Formula  Space group  System  Method  Binding energy for single-Kr insertion [eV]  Change in cell volume induced by one extra krypton atom [Å3]  Kr-induced change in net cell magnetic moment (one atom added) [μ_B]
triclinic ordered Ge₀.₁₈₇₅Si₀.₈₁₂₅  P1  Kr interstitial defect  DFT (r2SCAN)  -7.93  33.6  0.00